Computed values

BLYP predicts that Ti5Cu4Al [P4/mmm] (remark: doubtful: it includes the strain energy of another functional's geometry) has an E_form of -0.1 eV atom⁻¹.
DFT-r2SCAN predicts that Ti₂CrIr₂CuGa₂ [P-4m2] (under uniaxial strain of +0.5% in the [100] direction) has a magnetic moment per atom of 0.2 Bohr magnetons per atom.
AM05 predicts that Mg3HfRh8 [P3m1] has an E_form of -0.4 eV atom⁻¹.
DFT-PBEsol gives VFe₈ [I4/mmm] (under biaxial strain of +1.5% in the (001) plane) (remark: doubtful) a magnetic moment per atom of 1.8 Bohr magnetons per atom.
PET-OMat-S (machine-learned potential) gives FeZnTi₂O₆ [R3] a B0 of 164 GPa.
r²SCAN+D3(BJ) predicts that HSbTe₂ [C2/m] has an electron effective mass m* of 0.33 m_e.
SOGGA11 gives YPd₂Ge₂ [P4/nmm] a DOS within ~0.2 eV of EF of 0.511 states/eV per atom.
rev-vdW-DF2 predicts that PSeCl [P2₁/m] has a min. optical phonon freq. at Γ (imag. as negative) of -65.53 cm-1, a strong-absorption edge at α = 10 × 10⁴ cm⁻¹ of 1.842 eV, a reflectivity R(λ = 589 nm) of 38.60 %, a refractive index n (λ = 589 nm) of 4.093, an optical constant k at λ = 589 nm of 0.854 and a refractive index n (λ = 193 nm) of 1.026.
DFT-PBEsol predicts that SnSe₃ [P4/nmm] (remark: doubtful: it relaxed to a cell whose proportions differ from the given one's by over 8%) has a mean atomic volume of 24 Å³/atom.
DFT-PBEsol predicts that UAl3 [Pm-3m] (+2.25% uniaxial strain along [001], other dimensions held) (remark: not the ground state) has an average distance from each atom to its closest neighbor of 2.983 Å, a minimum distance from U to its nearest neighbors of 2.983 Å and a distance from U to its farthest first-shell neighbor of 3.017 Å.
HSE06+D3 gives SiCl3 [R-3] (at 1 GPa) a computed energy band gap of 6.3 eV.
DFT-HSE06 gives YLa2O4Cl [P4/mmm] a computed energy band gap of 3.9 eV.